Calculated properties

CH$_{3}$C(C)CCCH$_{3}$/Ru(10$\bar{1}$1) was studied in RPBE//rev-vdW-DF2 (remark: the same calculation in rev-vdW-DF2 missed its lab check), where its formation energy referenced to gas-phase CH$_{4}$ and H$_{2}$ equals 6.06 eV.